Computed values

a-InGaO (In:Ga = 1:1), O atom (bonded to 2 In and 2 Ga; to 1 In and 2 Ga without the defect; 3.07 Å from the defect) at an O vacancy (charge 0; the missing O was bonded to 2 In and 1 Ga; nearest metals Ga at 1.6 Å, In at 2.0 Å, In at 2.3 Å, In at 3.6 Å and In at 3.7 Å); HSE06 on r2SCAN geometries (remark: such values missed their lab check; a learned potential made the glass); ¹⁷O quadrupolar coupling constant C_Q 3.94 MHz
HF2⁻-mediated Si–N bond breaking in the SiF3-N(SiH3)2 cluster model of silicon nitride in water, associative pathway, 2 additional explicit waters, etchant concentration 1 mol/L; ωB97M-V/SMD//B3LYP-D4 (remark: this method missed its lab check); Gibbs energy change ΔG for forming the prereaction complex from the separated reactants at 25 °C 19.0 kJ mol⁻¹; ΔG‡(TS1) vs. separated reactants (Si–F formation + H transfer, 25 °C) 20.5 kJ mol⁻¹; ΔG(INT1, adduct) at 25 °C relative to separated reactants -23.5 kJ mol⁻¹; Gibbs energy change from the separated reactants to transition state 2 (formation of the Si–F bond accompanied by hydrogen transfer) at 25 °C 0.6 kJ mol⁻¹; free energy of intermediate 2 (an adduct) with respect to the isolated reactants at 25 °C -3.4 kJ mol⁻¹; G(TS3, 2 H transfers) − ΣG(isolated reactants) at 25 °C 13.8 kJ mol⁻¹
AlN, substitutional Pd impurity at the Al site, defects of charge -3 at 1×10²⁰ cm⁻³, no scattering by free electrons or holes, mean over crystal directions; r2SCAN + T-matrix and Boltzmann transport (remark: this method missed its lab check on dopants that give free carriers; the defect's scattering is probably a little low); phonon thermal conductivity k_ph at 300 K for a Casimir length of 20 nm 24.3 W/m-K; phonon thermal conductivity k_ph at 300 K for a Casimir length of 100 nm 44.7 W/m-K; phonon thermal conductivity k_ph at 300 K for a Casimir length of 1000 nm 65.2 W/m-K
H-terminated Si(100)-(2×1) (one H per dimer atom), band of the wag of CH2 bonded to C and N (mixed with the umbrella of CH3 bonded to C; 5 modes per cell) at the reacting site after the step Si-H* + Hf(NEt2)4 → Si-Hf(NEt2)3* + HNEt2, supercell cross-section 1.2 nm²; r2SCAN+rVV10 (remark: the product may have lower forms); contrib. of named motion to band 54 %
Si2CN4 (space group Aea2), Y on Si's site, with the pure elements as reservoirs; HSE06 (remark: a hybrid suits this metal reservoir poorly; not checked against measurements); defect formation energy with E_F halfway between the VBM and CBM 0.15 eV; lowest-formation-energy charge state at midgap -1 e; E_form at the VBM (q = +3) 0.09 eV; E_form at the VBM (q = 0) 2.24 eV; E_form at the VBM (q = -1) 3.04 eV
porous methylated silica glass (SiCOH) containing two CH3 groups per three Si (modeled by Si27C18O45H54), reaction Si-O + H2S → Si-SH + H-O of one molecule with one Si-O bond, at one 1.63 Å bond picked for a low product, with the attacked Si bonded to 3 O and 1 C, and the leaving O to 2 Si at an angle of 151° to the bond, in the product; r2SCAN+rVV10 (remark: the glass is a bond-switching model); Si···O separation of the attacked centre and the leaving atom 4.33 angstrom; distance of the molecule's sulfur atom from the attacked silicon atom 2.16 angstrom; r(S_mol···H_transferred) 2.34 angstrom; O(leaving)–H(transferred) distance 0.97 angstrom
TiN (space group Fm-3m), ordered alloy with Mn on 1 of 8 Ti sites, neutral Ti7MnN8 cell of symmetry Fm-3m, in tension along [100], other stresses relaxed; r²SCAN; transverse strain ε_[010] under an applied tensile strain of 1% -0.2 %; transverse strain ε_[010] under an applied tensile strain of 2.5% -0.5 %; transverse strain ε_[010] under an applied tensile strain of 5% -0.9 %; transverse strain ε_[010] under an applied tensile strain of 7.5% -1.3 %; transverse strain ε_[010] under an applied tensile strain of 10% -1.7 %; transverse strain ε_[010] under an applied tensile strain of 12.5% -2.1 %
bare Ru(0001), band of the skeletal bend at Ru bonded to C and 9 Ru (mixed with the skeletal bend at CH2 bonded to C and three Ru; antisymmetric Ru-C stretch of CH2 bonded to C and three Ru; one mode per cell) at the reacting site before the step Et* → CH2=CH2* + H* (earlier: Et is adsorbed alone), 1.0 nm² cell; PBEsol (remark: such values missed their lab check in r2SCAN+rVV10); vibrational frequency in the harmonic approximation 331 cm⁻¹